Computed values

Calculations on a (11-20) slab of RbGaPH in P3m1 (5.9 Å thick layer) with r²SCAN yield an ionization energy of 3.66 eV.

Calculations on the (001) surface of Ca5Se4Te in I4/m (11.9 Å film) with HSE12+SOC yield an ionization energy of 5.29 eV.

Calculations on the (001) surface of RhBiSe in P213 (9.4 Å film) with MS1 yield an ionization energy of 4.60 eV.

Calculations on a freestanding sheet of tungsten molybdenum sulfide WMo2S6 in Cm (number of layers: 2) with rev-vdW-DF2 (remark: doubtful) yield an ionization energy of 5.65 eV.

With PBEsol, we obtain for the (010) surface of In2Ga2P3As in Cm (8.1 Å film) an ionization energy of 5.36 eV.

Calculations on a (010) slab of Al3PAs2 in Imm2 (6.0 Å thick layer) with PBEsol yield an ionization energy of 5.55 eV.

With r2SCAN+D3(BJ), we obtain for a freestanding sheet of Bi2Sb3GaTe9 in Cm (number of layers: 2) (remark: doubtful) an ionization energy of 5.11 eV.

With PBEsol, we obtain for a (100) slab of calcium aluminum selenide CaAl2Se4 in I422 (14.9 Å thick layer) an ionization energy of 6.14 eV.

With r²SCAN, we obtain for a (001) slab of gallium antimonide in P42/mnm (8.7 Å thick layer) an ionization energy of 5.04 eV. In the lab, GaSb (F-43m) shows an ionisation energy of 4.8 eV (photoemission threshold).

With PBEsol, we obtain for a (100) slab of ZnAlNO in Pca21 (11.0 Å thick layer) an ionization energy of 5.63 eV.

Calculations on a (11-20) slab of Ga3Al2PSb4 in R3m (4.2 Å thick layer) with HISS+SOC (remark: doubtful: this k-mesh is coarse for a metal) yield an ionization energy of 5.73 eV.

Calculations on a freestanding sheet of titanium chromium chloride TiCrCl6 with HSEsol yield an ionization energy of 6.82 eV.

Calculations on a (100) slab of K2CdGeSe4 in I-42m (4.0 Å thick layer) with r2SCAN+D3(BJ) yield an ionization energy of 5.69 eV.

Calculations on a sheet of ZrSn3Se8 in P2/m (2 layers) with r2SCAN+D3(BJ)-ATM yield an ionization energy of 6.40 eV.

Calculations on the (100) surface of CsGaBr4 in Pnma (12.2 Å film) with PBEsol yield an ionization energy of 6.75 eV.

With BEEF-vdW, we obtain for a (11-20) slab of rubidium calcium chloride in R3c (15.1 Å thick layer) an ionization energy of 7.38 eV.

With HSE06, we obtain for a (010) slab of strontium calcium selenide SrCa5Se6 in C2/m (6.3 Å thick layer) an ionization energy of 4.51 eV.

Calculations on a sheet of Sb6SeTe8 in C2/m (1 layer) with HSE06+D3 yield an ionization energy of 5.19 eV.

Calculations on the (11-20) surface of CsO3Cl in R3m (9.5 Å film) with LDA yield an ionization energy of 6.61 eV.

Calculations on a (010) slab of cesium carbide CsC in Pnma (9.8 Å thick layer) with PBEsol (remark: doubtful: the cells may differ in a second way, such as a distortion that only some of them made, so their differences needn't come from the stated change) yield an ionization energy of 2.85 eV.

With HISS, we obtain for a freestanding sheet of CuC4N2H4Cl2 in C2/m (number of layers: 3) an ionization energy of 7.46 eV.

Calculations on a (001) slab of potassium zirconium fluoride KZrF5 in Immm (13.7 Å thick layer) with r²SCAN yield an ionization energy of 9.81 eV.

Calculations on a (010) slab of InGa3P2As2 in Cm (4.0 Å thick layer) with HSE06@PBE yield an ionization energy of 5.78 eV.

Calculations on a (001) slab of indium vanadium oxide In2VO5 in Cmcm (15.4 Å thick layer) with HISS yield an ionization energy of 8.00 eV.